DFT results

acetone adsorbed on Ru(0001), with a quarter layer of O in hcp hollows (2×2) (molecular adsorption, coverage 0.99 nm⁻²) was studied in vdW-DF2, where its shortest adsorbate–surface O–Ru distance equals 2.21 Å.